Relaxed structures from a DFT study of the etch step (*O)3Si(OH) + HF(g) + HF(g) → (*O)3SiF + HF(g) + H2O(g) (HF replacing OH, with a second HF as the proton's relay) on amorphous SiO2 with 2.1 OSiMe3 and 2.1 OH per nm²

They can include metastable forms, forms that only their symmetry keeps from distorting, and reference structures, such as a clean host or a free molecule. Many lattices were held, and may come from another functional. Learned potentials proposed many of the starting structures, and made any amorphous part.

A slab (9 C, 2 F, 38 H, 60 O and 32 Si atoms), relaxed in r2SCAN+rVV10 with the first 34 atoms held:
141
Lattice="12.0481 0 0 -0.1842 12.0409 0 0 0 27.5" pbc="T T F"
H 6.495 8.504 6
H 1.397 2.37 6.221
H 5.891 4.253 6.189
H 11.44 11.547 6.235
O 0.269 11.591 6.618
O 0.771 2.226 6.933
O 8.161 3.645 7.092
H 10.633 4.226 7.212
Si 6.606 3.958 7.436
Si 6.571 8.685 7.449
Si 0.771 0.764 7.654
O 7.192 10.182 7.743
H 2.94 4.14 7.884
Si 9.444 3.98 8.027
O 5.941 2.668 8.148
O 7.549 7.546 8.092
O 5.076 8.57 8.086
O 2.237 0.405 8.21
O 6.488 5.182 8.481
O 9.145 0.083 8.704
O 11.695 0.874 8.784
O 9.067 5.368 8.81
O 3.884 10.753 8.875
O 9.703 2.679 8.951
Si 7.654 6.183 8.968
Si 7.948 10.878 9
Si 3.326 0.06 9.347
Si 10.2 1.178 9.301
Si 4.285 9.267 9.312
O 8.806 9.659 9.647
O 2.968 8.441 9.835
O 6.863 11.426 10.101
O 5.329 9.28 10.562
O 2.308 11.819 10.685
Si 3.012 4.296 9.331
O 3.015 5.893 9.456
O 4.475 1.16 9.661
Si 5.364 2.515 9.666
O 4.382 3.745 9.992
O 1.802 3.601 10.159
O 7.315 6.459 10.521
Si 2.854 7.019 10.573
O 6.54 2.613 10.793
O 10.336 1.098 10.906
Si 9.191 9.475 11.216
O 1.413 6.79 11.28
O 10.664 10.039 11.469
O 11.734 3.262 11.565
O 4.142 7.022 11.575
Si 1.302 3.319 11.68
O 9.011 7.97 11.741
Si 7.098 11.497 11.695
O 9.04 3.169 11.802
Si 10.455 2.353 11.942
Si 4.976 8.387 11.913
Si 7.601 2.437 12.009
Si 7.675 7.066 11.969
Si 2.007 0.299 12.135
O 7.952 0.856 12.066
O 8.146 10.343 12.117
O 1.983 1.932 12.222
O 0.313 11.847 12.351
O 6.417 7.965 12.519
O 1.695 4.582 12.651
Si 1.161 6.126 12.748
O 5.827 11.319 12.684
Si 11.41 10.628 12.777
O 3.982 9.244 12.858
O 8.002 5.935 13.053
O 11.688 6.161 13.316
O 0.259 9.385 13.289
O 2.751 11.615 13.259
O 10.736 1.819 13.431
O 7.05 2.762 13.497
O 1.926 7.191 13.728
O 10.319 11.243 13.828
Si 3.348 10.264 13.945
H 7.843 10.182 14.103
Si 1.125 8.491 14.331
Si 5.896 11.306 14.323
Si 10.283 0.699 14.499
Si 8.416 5.908 14.631
O 8.731 1.033 14.841
Si 7.344 1.871 14.844
O 7.152 10.336 14.771
O 6.184 0.743 14.902
Si 11.26 6.537 14.867
O 9.689 6.912 14.851
O 2.26 9.503 14.877
O 4.552 10.684 14.931
O 8.908 4.419 15.005
H 4.22 3.368 15.11
H 5.2 4.845 15.237
O 0.041 7.874 15.359
O 7.166 6.367 15.54
H 8.402 3.984 15.713
O 11.164 0.767 15.832
C 4.665 4.084 15.81
O 11.663 5.328 15.822
H 7.107 9.424 15.901
H 7.164 7.216 16.008
O 7.181 2.77 16.169
H 10.516 9.692 16.238
H 3.844 4.588 16.332
F 7.043 8.843 16.7
H 9.06 10.595 16.706
H 0.452 2.612 16.766
H 1.249 10.985 16.8
H 1.912 3.597 16.878
H 4.549 1.103 17.005
Si 5.797 3.245 17.025
C 10.085 10.348 16.998
Si 11.05 11.918 17.25
C 0.948 3.39 17.353
Si 11.946 4.919 17.403
C 0.795 11.584 17.595
H 1.552 0.471 17.682
H 9.77 3.786 17.735
H 1.727 6.56 17.71
C 5.002 1.741 17.768
H 6.927 5.257 17.896
H 10.019 9.781 17.933
H 6.954 10.081 17.862
H 9.659 5.509 18.12
C 10.294 4.621 18.208
C 0.795 6.324 18.233
H 5.721 1.132 18.324
H 9.395 1.113 18.331
C 6.419 4.397 18.338
H 0.191 7.236 18.25
F 6.934 10.919 18.28
H 1.144 2.994 18.354
H 4.211 2.045 18.462
H 0.913 11.029 18.531
C 10.432 0.879 18.593
H 10.959 1.818 18.779
H 5.588 4.773 18.944
H 7.118 3.889 19.009
H 10.393 4.391 19.273
H 1.048 6.07 19.267
H 10.41 0.313 19.529

A slab (9 C, 2 F, 38 H, 60 O and 32 Si atoms), relaxed in r2SCAN+rVV10 with the first 34 atoms held:
141
Lattice="12.0481 0 0 -0.1842 12.0409 0 0 0 27.5" pbc="T T F"
H 6.495 8.504 6
H 1.397 2.37 6.221
H 5.891 4.253 6.189
H 11.44 11.547 6.235
O 0.269 11.591 6.618
O 0.771 2.226 6.933
O 8.161 3.645 7.092
H 10.633 4.226 7.212
Si 6.606 3.958 7.436
Si 6.571 8.685 7.449
Si 0.771 0.764 7.654
O 7.192 10.182 7.743
H 2.94 4.14 7.884
Si 9.444 3.98 8.027
O 5.941 2.668 8.148
O 7.549 7.546 8.092
O 5.076 8.57 8.086
O 2.237 0.405 8.21
O 6.488 5.182 8.481
O 9.145 0.083 8.704
O 11.695 0.874 8.784
O 9.067 5.368 8.81
O 3.884 10.753 8.875
O 9.703 2.679 8.951
Si 7.654 6.183 8.968
Si 7.948 10.878 9
Si 3.326 0.06 9.347
Si 10.2 1.178 9.301
Si 4.285 9.267 9.312
O 8.806 9.659 9.647
O 2.968 8.441 9.835
O 6.863 11.426 10.101
O 5.329 9.28 10.562
O 2.308 11.819 10.685
Si 3.002 4.302 9.329
O 2.994 5.898 9.448
O 4.472 1.165 9.664
Si 5.355 2.525 9.662
O 4.372 3.754 9.985
O 1.797 3.607 10.164
O 7.343 6.455 10.528
Si 2.862 7.019 10.575
O 6.533 2.659 10.778
O 10.338 1.077 10.907
Si 9.244 9.477 11.189
O 1.426 6.796 11.298
O 10.719 10.042 11.431
O 11.747 3.24 11.574
O 4.169 7.006 11.552
O 9.057 3.169 11.733
Si 1.314 3.319 11.688
O 9.03 7.989 11.746
Si 7.057 11.482 11.723
Si 10.455 2.347 11.924
Si 4.981 8.385 11.905
Si 7.609 2.465 11.973
Si 7.69 7.08 11.971
Si 2.049 0.305 12.149
O 7.879 0.874 12.054
O 8.223 10.387 12.078
O 2.011 1.939 12.226
O 0.355 11.851 12.394
O 6.432 7.986 12.497
O 1.685 4.585 12.665
Si 1.167 6.135 12.764
O 3.933 9.219 12.804
Si 11.443 10.621 12.76
O 5.945 11.144 12.834
O 8.019 5.979 13.087
O 11.694 6.192 13.337
O 0.258 9.361 13.275
O 2.824 11.641 13.255
O 10.682 1.824 13.429
O 7.153 2.865 13.476
H 7.897 10.064 13.519
O 1.945 7.187 13.747
O 10.323 11.227 13.797
Si 3.404 10.265 13.916
Si 1.155 8.506 14.329
O 7.448 10.111 14.43
Si 10.243 0.676 14.468
Si 6.035 11.222 14.594
O 6.12 0.801 14.663
Si 8.364 6.111 14.682
O 8.677 0.96 14.81
Si 7.314 1.863 14.761
O 2.273 9.542 14.844
Si 11.26 6.594 14.881
O 9.706 7.034 14.853
O 4.608 10.551 14.928
H 4.293 3.453 14.96
H 5.241 4.941 15.168
H 8.083 10.063 15.165
O 8.789 4.685 15.282
O 7.08 6.801 15.368
O 0.077 7.908 15.379
H 8.138 4.083 15.686
C 4.698 4.153 15.699
O 11.1 0.744 15.82
O 11.617 5.375 15.841
O 7.161 2.746 16.105
H 7.108 7.466 16.071
H 10.179 9.777 16.101
H 3.851 4.631 16.202
F 6.52 11.11 16.248
H 0.411 2.597 16.672
H 1.878 3.576 16.714
H 1.074 10.795 16.74
H 8.826 10.721 16.83
H 4.616 1.122 16.949
Si 5.792 3.297 16.933
H 6.585 9.701 16.923
C 9.861 10.38 16.958
C 0.943 3.364 17.242
F 6.826 8.827 17.221
Si 10.948 11.878 17.22
Si 11.955 4.899 17.389
C 0.666 11.418 17.541
H 1.476 0.271 17.617
C 4.949 1.835 17.708
H 9.766 3.81 17.728
H 6.969 5.315 17.728
H 1.777 6.496 17.712
H 9.858 9.722 17.832
H 1.199 2.95 18.223
C 6.463 4.471 18.204
C 0.849 6.261 18.243
H 9.408 1.217 18.316
H 4.069 2.162 18.272
C 10.343 4.573 18.257
H 9.731 5.48 18.293
H 0.261 7.182 18.296
H 5.612 1.305 18.397
H 0.764 10.859 18.477
C 10.411 0.869 18.585
H 11.024 1.749 18.794
H 5.659 4.877 18.825
H 7.18 3.974 18.865
H 10.498 4.234 19.287
H 1.113 5.972 19.266
H 10.327 0.29 19.51

A slab (9 C, 2 F, 38 H, 60 O and 32 Si atoms), relaxed in r2SCAN+rVV10 with the first 34 atoms held:
141
Lattice="12.0481 0 0 -0.1842 12.0409 0 0 0 27.5" pbc="T T F"
H 6.495 8.504 6
H 1.397 2.37 6.221
H 5.891 4.253 6.189
H 11.44 11.547 6.235
O 0.269 11.591 6.618
O 0.771 2.226 6.933
O 8.161 3.645 7.092
H 10.633 4.226 7.212
Si 6.606 3.958 7.436
Si 6.571 8.685 7.449
Si 0.771 0.764 7.654
O 7.192 10.182 7.743
H 2.94 4.14 7.884
Si 9.444 3.98 8.027
O 5.941 2.668 8.148
O 7.549 7.546 8.092
O 5.076 8.57 8.086
O 2.237 0.405 8.21
O 6.488 5.182 8.481
O 9.145 0.083 8.704
O 11.695 0.874 8.784
O 9.067 5.368 8.81
O 3.884 10.753 8.875
O 9.703 2.679 8.951
Si 7.654 6.183 8.968
Si 7.948 10.878 9
Si 3.326 0.06 9.347
Si 10.2 1.178 9.301
Si 4.285 9.267 9.312
O 8.806 9.659 9.647
O 2.968 8.441 9.835
O 6.863 11.426 10.101
O 5.329 9.28 10.562
O 2.308 11.819 10.685
Si 3 4.301 9.328
O 2.995 5.898 9.446
O 4.473 1.165 9.664
Si 5.355 2.525 9.662
O 4.369 3.752 9.986
O 1.793 3.607 10.162
O 7.341 6.459 10.527
Si 2.863 7.018 10.572
O 6.532 2.661 10.779
O 10.335 1.079 10.907
Si 9.243 9.478 11.189
O 1.427 6.798 11.293
O 10.718 10.044 11.427
O 4.17 7.004 11.549
O 11.743 3.239 11.575
O 9.052 3.169 11.744
Si 1.309 3.318 11.686
O 9.029 7.991 11.749
Si 7.057 11.484 11.724
Si 10.451 2.346 11.928
Si 4.981 8.383 11.904
O 7.881 0.874 12.048
Si 7.603 2.464 11.977
Si 7.691 7.079 11.971
Si 2.049 0.305 12.148
O 8.221 10.386 12.079
O 2.009 1.94 12.224
O 0.355 11.852 12.392
O 6.43 7.981 12.504
O 1.68 4.585 12.66
Si 1.164 6.135 12.757
O 3.934 9.217 12.803
Si 11.446 10.618 12.755
O 5.946 11.151 12.839
O 8.023 5.972 13.078
O 11.688 6.199 13.321
O 0.266 9.358 13.262
O 2.823 11.639 13.255
O 10.687 1.816 13.43
O 7.135 2.852 13.479
H 7.894 10.062 13.519
O 1.942 7.182 13.746
O 10.329 11.217 13.798
Si 3.403 10.263 13.914
Si 1.153 8.503 14.323
O 7.445 10.1 14.43
Si 10.242 0.667 14.465
Si 6.033 11.219 14.599
O 6.115 0.797 14.686
Si 8.392 6.034 14.672
O 8.672 0.94 14.791
Si 7.315 1.855 14.765
O 2.271 9.539 14.84
Si 11.266 6.586 14.871
O 9.703 6.998 14.862
O 4.607 10.545 14.927
H 4.26 3.446 15.184
O 8.861 4.58 15.169
H 8.083 10.059 15.163
H 5.22 4.928 15.383
O 0.067 7.911 15.368
O 7.114 6.612 15.463
H 8.242 4.026 15.678
O 11.089 0.738 15.822
O 11.655 5.366 15.816
C 4.711 4.122 15.918
H 7.114 7.395 16.033
O 7.203 2.728 16.119
H 10.15 9.772 16.109
F 6.519 11.091 16.251
H 3.899 4.579 16.494
H 0.416 2.56 16.624
H 1.896 3.519 16.592
H 1.074 10.782 16.701
H 6.592 9.666 16.877
H 8.816 10.732 16.854
Si 5.884 3.233 17.049
C 9.849 10.379 16.97
H 4.691 1.064 17.06
F 6.841 8.78 17.135
C 0.984 3.322 17.164
Si 10.955 11.866 17.218
Si -0.022 4.872 17.35
C 0.673 11.392 17.515
H 1.487 0.241 17.603
H 1.87 6.451 17.627
H 9.838 3.801 17.726
C 5.102 1.735 17.819
H 9.85 9.721 17.844
H 7.067 5.242 17.853
H 1.28 2.91 18.134
C 10.424 4.565 18.243
C 0.961 6.214 18.189
C 6.608 4.368 18.325
H 9.82 5.478 18.276
H 0.381 7.137 18.277
H 5.822 1.164 18.412
H 9.44 1.201 18.361
H 0.776 10.816 18.44
H 4.284 2.036 18.483
C 10.452 0.858 18.6
H 11.067 1.741 18.789
H 7.37 3.863 18.925
H 5.831 4.731 19.004
H 1.261 5.909 19.197
H 10.583 4.234 19.274
H 10.4 0.28 19.528

A slab (9 C, 2 F, 38 H, 60 O and 32 Si atoms), relaxed in r2SCAN+rVV10 with the first 34 atoms held:
141
Lattice="12.0481 0 0 -0.1842 12.0409 0 0 0 27.5" pbc="T T F"
H 6.495 8.504 6
H 1.397 2.37 6.221
H 5.891 4.253 6.189
H 11.44 11.547 6.235
O 0.269 11.591 6.618
O 0.771 2.226 6.933
O 8.161 3.645 7.092
H 10.633 4.226 7.212
Si 6.606 3.958 7.436
Si 6.571 8.685 7.449
Si 0.771 0.764 7.654
O 7.192 10.182 7.743
H 2.94 4.14 7.884
Si 9.444 3.98 8.027
O 5.941 2.668 8.148
O 7.549 7.546 8.092
O 5.076 8.57 8.086
O 2.237 0.405 8.21
O 6.488 5.182 8.481
O 9.145 0.083 8.704
O 11.695 0.874 8.784
O 9.067 5.368 8.81
O 3.884 10.753 8.875
O 9.703 2.679 8.951
Si 7.654 6.183 8.968
Si 7.948 10.878 9
Si 3.326 0.06 9.347
Si 10.2 1.178 9.301
Si 4.285 9.267 9.312
O 8.806 9.659 9.647
O 2.968 8.441 9.835
O 6.863 11.426 10.101
O 5.329 9.28 10.562
O 2.308 11.819 10.685
Si 3.014 4.289 9.327
O 3.025 5.887 9.447
O 4.473 1.161 9.662
Si 5.362 2.515 9.66
O 4.379 3.741 9.994
O 1.802 3.58 10.145
O 7.329 6.431 10.528
Si 2.864 7.015 10.558
O 6.55 2.629 10.761
O 10.351 1.094 10.907
Si 9.183 9.48 11.217
O 1.413 6.772 11.25
O 10.661 10.03 11.509
O 11.751 3.265 11.587
O 4.136 7.026 11.575
O 9.059 3.179 11.737
Si 1.321 3.301 11.671
O 9.038 7.955 11.686
Si 7.099 11.509 11.707
Si 10.459 2.359 11.93
Si 5.001 8.375 11.918
Si 7.611 2.476 11.975
Si 7.718 7.054 11.968
Si 1.992 0.274 12.135
O 7.927 0.89 12.077
O 8.146 10.358 12.098
O 1.974 1.907 12.223
O 0.302 11.817 12.389
O 6.433 7.912 12.502
O 1.762 4.566 12.623
Si 1.212 6.101 12.715
O 5.832 11.345 12.71
Si 11.367 10.629 12.828
O 4.042 9.234 12.9
O 8.11 5.92 13.035
O 2.732 11.576 13.243
O 11.755 6.068 13.331
O 10.712 1.822 13.428
O 7.075 2.92 13.436
O 0.156 9.378 13.435
O 1.943 7.204 13.679
O 10.261 11.268 13.861
Si 3.37 10.259 13.953
Si 5.819 11.52 14.339
Si 1.135 8.464 14.353
H 8.706 9.687 14.415
Si 10.187 0.736 14.499
Si 8.589 5.592 14.547
O 8.463 8.757 14.493
O 9.237 4.102 14.595
O 6.048 1.004 14.782
O 8.647 1.123 14.821
Si 7.305 2.053 14.814
Si 11.41 6.37 14.904
H 9.206 8.257 14.867
O 2.279 9.477 14.876
O 4.515 10.812 14.94
O 9.817 6.612 14.998
F 7.085 10.801 14.954
H 10.036 4.002 15.127
H 7.137 8.511 15.142
H 5.063 4.855 15.24
H 4.006 3.442 15.377
O 0.129 7.732 15.408
F 6.304 8.169 15.539
O 7.386 5.762 15.59
H 6.869 6.595 15.589
O 11.838 5.11 15.805
O 11.043 0.816 15.858
C 4.574 4.184 15.949
O 7.143 2.893 16.159
H 10.597 9.689 16.227
H 3.859 4.78 16.526
H 1.223 11.063 16.598
H 9.077 10.455 16.74
H 0.671 2.502 16.881
C 10.131 10.307 16.999
H 4.651 1.173 17.092
Si 5.824 3.367 17.068
H 2.052 3.554 17.198
Si 11.038 11.918 17.226
Si 11.966 4.762 17.438
C 1.044 3.295 17.534
H 9.782 3.557 17.496
C 0.802 11.585 17.462
H 1.566 0.458 17.613
C 5.071 1.845 17.845
H 9.586 5.268 17.871
H 1.592 6.527 17.904
H 10.158 9.733 17.932
C 10.237 4.4 18.025
H 6.845 5.417 18.014
C 0.624 6.238 18.322
H -0.038 7.107 18.254
H 0.962 10.943 18.335
H 5.809 1.282 18.425
C 6.448 4.483 18.415
H 9.433 1.058 18.451
H 4.263 2.127 18.529
H 1.118 2.897 18.551
C 10.478 0.804 18.656
H 11.012 1.732 18.867
H 7.246 3.988 18.978
H 10.216 4.162 19.094
H 5.644 4.718 19.119
H 0.771 6.013 19.383
H 10.501 0.191 19.563

A slab (9 C, 2 F, 38 H, 60 O and 32 Si atoms), relaxed in r2SCAN+rVV10 with the first 34 atoms held:
141
Lattice="12.0481 0 0 -0.1842 12.0409 0 0 0 27.5" pbc="T T F"
H 6.495 8.504 6
H 1.397 2.37 6.221
H 5.891 4.253 6.189
H 11.44 11.547 6.235
O 0.269 11.591 6.618
O 0.771 2.226 6.933
O 8.161 3.645 7.092
H 10.633 4.226 7.212
Si 6.606 3.958 7.436
Si 6.571 8.685 7.449
Si 0.771 0.764 7.654
O 7.192 10.182 7.743
H 2.94 4.14 7.884
Si 9.444 3.98 8.027
O 5.941 2.668 8.148
O 7.549 7.546 8.092
O 5.076 8.57 8.086
O 2.237 0.405 8.21
O 6.488 5.182 8.481
O 9.145 0.083 8.704
O 11.695 0.874 8.784
O 9.067 5.368 8.81
O 3.884 10.753 8.875
O 9.703 2.679 8.951
Si 7.654 6.183 8.968
Si 7.948 10.878 9
Si 3.326 0.06 9.347
Si 10.2 1.178 9.301
Si 4.285 9.267 9.312
O 8.806 9.659 9.647
O 2.968 8.441 9.835
O 6.863 11.426 10.101
O 5.329 9.28 10.562
O 2.308 11.819 10.685
Si 3.014 4.296 9.33
O 3.027 5.894 9.451
O 4.476 1.159 9.661
Si 5.364 2.514 9.666
O 4.381 3.742 9.993
O 1.8 3.604 10.155
O 7.313 6.455 10.521
Si 2.858 7.017 10.569
O 6.539 2.614 10.795
O 10.335 1.097 10.906
Si 9.189 9.471 11.216
O 1.415 6.782 11.269
O 10.663 10.034 11.471
O 11.735 3.261 11.566
O 4.142 7.025 11.576
Si 1.303 3.319 11.676
O 9.009 7.964 11.738
Si 7.102 11.491 11.698
O 9.041 3.169 11.796
Si 10.455 2.353 11.94
Si 4.975 8.391 11.915
Si 7.604 2.438 12.007
Si 7.668 7.067 11.968
Si 2 0.299 12.131
O 7.946 0.856 12.072
O 8.15 10.341 12.118
O 1.981 1.931 12.217
O 0.305 11.85 12.344
O 6.416 7.973 12.514
O 1.705 4.58 12.647
Si 1.17 6.123 12.738
O 5.835 11.306 12.692
Si 11.41 10.626 12.776
O 3.98 9.251 12.857
O 7.979 5.936 13.057
O 11.698 6.155 13.305
O 0.267 9.387 13.284
O 2.738 11.615 13.258
O 10.726 1.818 13.431
O 7.068 2.772 13.501
O 1.935 7.192 13.714
O 10.326 11.24 13.838
Si 3.343 10.268 13.944
H 7.828 10.12 14.218
Si 1.132 8.488 14.323
Si 5.891 11.309 14.329
Si 10.284 0.696 14.501
Si 8.413 5.938 14.628
Si 7.347 1.87 14.841
O 9.706 6.919 14.823
O 7.125 10.353 14.844
O 6.177 0.754 14.898
O 8.731 1.025 14.852
Si 11.269 6.532 14.854
O 2.262 9.5 14.877
O 4.535 10.707 14.933
O 8.913 4.464 15.056
H 4.226 3.559 15.293
O 0.054 7.867 15.35
H 5.239 5.001 15.52
O 7.159 6.506 15.475
H 8.353 3.995 15.698
O 11.171 0.782 15.829
O 11.672 5.324 15.811
C 4.712 4.196 16.039
O 7.193 2.771 16.168
H 10.681 9.703 16.256
H 7.073 9.884 16.265
H 7.362 6.809 16.378
H 3.925 4.659 16.645
H 1.4 11.103 16.661
H 0.522 2.638 16.754
H 1.956 3.661 16.819
H 9.232 10.503 16.892
H 4.577 1.114 17.014
Si 5.872 3.231 17.12
C 10.298 10.326 17.068
F 6.943 9.701 17.218
Si 11.195 11.946 17.236
C 1.014 3.43 17.325
Si -0.076 4.93 17.392
H 1.688 0.617 17.497
C 0.972 11.703 17.469
H 9.819 3.761 17.715
H 1.722 6.609 17.706
H 7.567 8.4 17.688
C 5.059 1.704 17.799
F 7.902 7.522 17.873
H 10.375 9.744 17.992
H 7.1 5.15 18.12
C 10.336 4.59 18.207
H 9.69 5.473 18.151
C 0.787 6.359 18.217
H 0.16 7.255 18.215
H 5.774 1.055 18.315
H 1.253 3.042 18.32
H 9.569 1.095 18.424
H 1.178 11.179 18.408
H 4.288 1.988 18.523
C 6.597 4.252 18.488
C 10.623 0.881 18.629
H 11.132 1.833 18.789
H 7.326 3.674 19.063
H 5.813 4.578 19.178
H 10.451 4.334 19.265
H 1.028 6.121 19.258
H 10.67 0.312 19.563

A slab (9 C, 2 F, 38 H, 60 O and 32 Si atoms), relaxed in r2SCAN+rVV10 with the first 34 atoms held:
141
Lattice="12.0481 0 0 -0.1842 12.0409 0 0 0 27.5" pbc="T T F"
H 6.495 8.504 6
H 1.397 2.37 6.221
H 5.891 4.253 6.189
H 11.44 11.547 6.235
O 0.269 11.591 6.618
O 0.771 2.226 6.933
O 8.161 3.645 7.092
H 10.633 4.226 7.212
Si 6.606 3.958 7.436
Si 6.571 8.685 7.449
Si 0.771 0.764 7.654
O 7.192 10.182 7.743
H 2.94 4.14 7.884
Si 9.444 3.98 8.027
O 5.941 2.668 8.148
O 7.549 7.546 8.092
O 5.076 8.57 8.086
O 2.237 0.405 8.21
O 6.488 5.182 8.481
O 9.145 0.083 8.704
O 11.695 0.874 8.784
O 9.067 5.368 8.81
O 3.884 10.753 8.875
O 9.703 2.679 8.951
Si 7.654 6.183 8.968
Si 7.948 10.878 9
Si 3.326 0.06 9.347
Si 10.2 1.178 9.301
Si 4.285 9.267 9.312
O 8.806 9.659 9.647
O 2.968 8.441 9.835
O 6.863 11.426 10.101
O 5.329 9.28 10.562
O 2.308 11.819 10.685
Si 3.014 4.295 9.33
O 3.015 5.892 9.458
O 4.473 1.161 9.66
Si 5.364 2.514 9.665
O 4.384 3.746 9.991
O 1.805 3.594 10.155
O 7.295 6.477 10.509
Si 2.855 7.019 10.572
O 6.538 2.609 10.789
O 10.342 1.099 10.906
Si 9.182 9.475 11.22
O 1.413 6.79 11.281
O 10.655 10.032 11.493
O 11.733 3.275 11.555
O 4.14 7.026 11.577
Si 1.302 3.316 11.674
O 9 7.968 11.746
Si 7.094 11.506 11.697
O 9.036 3.171 11.773
Si 10.452 2.366 11.931
Si 4.979 8.388 11.916
Si 7.599 2.445 12.008
Si 7.667 7.059 11.96
Si 2.003 0.292 12.136
O 7.95 0.864 12.074
O 8.138 10.348 12.116
O 1.97 1.925 12.221
O 0.312 11.832 12.358
O 6.414 7.953 12.531
O 1.708 4.579 12.644
Si 1.173 6.121 12.747
O 5.825 11.332 12.687
Si 11.392 10.633 12.799
O 3.994 9.245 12.87
O 7.989 5.883 12.991
O 11.706 6.134 13.33
O 0.221 9.388 13.345
O 2.746 11.609 13.261
O 10.743 1.839 13.422
O 7.048 2.8 13.486
O 1.928 7.197 13.724
O 10.304 11.272 13.841
Si 3.357 10.268 13.952
H 7.865 10.258 14.121
Si 1.122 8.484 14.348
Si 5.904 11.345 14.329
Si 10.273 0.736 14.501
Si 8.508 5.714 14.523
O 9.16 4.23 14.63
O 9.67 6.837 14.818
O 7.161 10.372 14.785
O 6.204 0.784 14.892
O 8.733 1.09 14.856
Si 7.349 1.949 14.863
Si 11.253 6.516 14.869
O 2.268 9.495 14.88
O 4.559 10.711 14.934
H 9.905 4.156 15.242
H 5.124 4.74 15.151
H 4.035 3.347 15.305
O 0.052 7.828 15.378
O 7.284 5.92 15.549
O 11.167 0.826 15.829
O 11.567 5.268 15.831
H 7.074 6.827 15.816
H 7.15 9.285 15.771
C 4.6 4.1 15.864
O 7.149 2.82 16.181
H 10.505 9.749 16.163
H 3.88 4.727 16.399
F 7.14 8.542 16.421
H 1.319 11.094 16.622
H 9.087 10.607 16.796
H 0.656 2.705 16.853
Si 5.806 3.313 17.049
C 10.142 10.373 16.983
H 4.665 1.103 17.088
H 1.947 3.88 17.116
Si 11.116 11.94 17.215
H 8.458 7.979 17.336
C 0.98 3.534 17.489
H 9.723 3.489 17.518
Si 11.772 4.902 17.456
C 0.876 11.611 17.478
H 1.617 0.499 17.633
C 5.028 1.812 17.838
F 9.058 7.49 17.866
H 10.182 9.765 17.892
H 9.384 5.17 17.961
H 6.876 5.352 17.969
H 1.267 6.778 17.953
C 10.106 4.356 18.066
H 11.629 7.223 18.274
H 9.514 1.094 18.441
C 6.394 4.464 18.38
C 0.315 6.416 18.352
H 1.031 10.978 18.358
H 5.735 1.286 18.488
H 4.174 2.112 18.455
H 1.132 3.149 18.502
C 10.562 0.843 18.636
H 11.097 1.772 18.84
H 7.116 3.961 19.03
H 5.553 4.784 19.004
H 10.14 4.081 19.125
H 0.46 6.197 19.415
H 10.594 0.231 19.543

A slab (9 C, 2 F, 38 H, 60 O and 32 Si atoms), relaxed in r2SCAN+rVV10 with the first 34 atoms held:
141
Lattice="12.0481 0 0 -0.1842 12.0409 0 0 0 27.5" pbc="T T F"
H 6.495 8.504 6
H 1.397 2.37 6.221
H 5.891 4.253 6.189
H 11.44 11.547 6.235
O 0.269 11.591 6.618
O 0.771 2.226 6.933
O 8.161 3.645 7.092
H 10.633 4.226 7.212
Si 6.606 3.958 7.436
Si 6.571 8.685 7.449
Si 0.771 0.764 7.654
O 7.192 10.182 7.743
H 2.94 4.14 7.884
Si 9.444 3.98 8.027
O 5.941 2.668 8.148
O 7.549 7.546 8.092
O 5.076 8.57 8.086
O 2.237 0.405 8.21
O 6.488 5.182 8.481
O 9.145 0.083 8.704
O 11.695 0.874 8.784
O 9.067 5.368 8.81
O 3.884 10.753 8.875
O 9.703 2.679 8.951
Si 7.654 6.183 8.968
Si 7.948 10.878 9
Si 3.326 0.06 9.347
Si 10.2 1.178 9.301
Si 4.285 9.267 9.312
O 8.806 9.659 9.647
O 2.968 8.441 9.835
O 6.863 11.426 10.101
O 5.329 9.28 10.562
O 2.308 11.819 10.685
Si 3.015 4.295 9.329
O 3.025 5.893 9.445
O 4.476 1.16 9.66
Si 5.366 2.515 9.67
O 4.383 3.745 9.992
O 1.803 3.602 10.156
O 7.308 6.445 10.525
Si 2.851 7.014 10.563
O 6.532 2.619 10.81
O 10.329 1.088 10.907
Si 9.195 9.478 11.215
O 1.405 6.779 11.257
O 10.671 10.03 11.482
O 11.733 3.25 11.555
O 4.138 7.02 11.569
Si 1.3 3.316 11.675
O 9.001 7.968 11.723
Si 7.099 11.488 11.699
O 9.042 3.169 11.779
Si 10.451 2.348 11.935
Si 4.961 8.392 11.906
Si 7.604 2.443 12.02
Si 7.669 7.07 11.963
Si 2.002 0.296 12.136
O 7.926 0.858 12.088
O 8.162 10.352 12.112
O 1.98 1.929 12.218
O 0.309 11.844 12.36
O 6.401 7.969 12.522
O 1.687 4.583 12.644
Si 1.153 6.128 12.73
O 5.833 11.271 12.683
Si 11.402 10.629 12.795
O 3.967 9.241 12.852
O 7.969 5.985 13.105
O 11.684 6.172 13.298
O 0.245 9.389 13.322
O 2.747 11.614 13.26
O 10.71 1.831 13.433
O 7.119 2.804 13.526
O 1.935 7.194 13.694
O 10.309 11.256 13.843
Si 3.348 10.265 13.946
Si 1.135 8.48 14.332
H 7.939 10.258 14.335
Si 5.909 11.28 14.323
Si 10.28 0.714 14.519
Si 8.289 6.247 14.698
H 6.58 7.671 14.699
O 6.181 0.74 14.842
Si 11.238 6.552 14.845
O 9.707 7.039 14.795
O 7.115 10.295 14.843
O 8.731 1.045 14.879
Si 7.333 1.868 14.862
O 2.271 9.49 14.876
O 4.554 10.675 14.928
O 7.113 7.172 15.328
O 0.086 7.833 15.37
O 8.535 4.901 15.517
O 11.187 0.802 15.828
H 7.858 4.244 15.758
O 11.544 5.308 15.788
H 4.672 4.651 15.9
O 7.089 2.793 16.15
H 10.749 9.707 16.244
H 4.09 1.688 16.395
H 7.047 9.737 16.362
H 1.45 11.135 16.518
H 0.692 2.686 16.603
H 2.023 3.849 16.677
C 5.135 4.699 16.892
H 5.847 5.529 16.886
H 9.299 10.502 16.882
C 10.365 10.33 17.055
C 1.118 3.505 17.189
Si 11.265 11.95 17.221
C 4.64 1.731 17.339
Si 5.921 3.074 17.342
Si 11.947 4.898 17.347
F 6.915 9.703 17.311
H 1.766 0.611 17.415
C 1.05 11.699 17.365
H 5.076 0.747 17.525
H 4.345 4.946 17.61
F 7.542 0.117 17.746
H 9.879 3.593 17.695
H 1.609 6.667 17.69
H 7.177 11.229 17.694
H 10.445 9.749 17.98
H 3.915 1.938 18.134
H 1.419 3.109 18.164
C 10.377 4.416 18.213
H 9.686 5.265 18.219
C 0.687 6.36 18.192
H 0.019 7.226 18.213
H 1.292 11.135 18.272
H 9.721 1.085 18.535
C 10.785 0.865 18.665
H 11.32 1.805 18.81
H 7.594 3.96 18.925
C 6.833 3.175 18.951
H 7.327 2.226 19.175
H 10.552 4.114 19.25
H 0.937 6.108 19.228
H 10.891 0.274 19.582
H 6.145 3.403 19.77
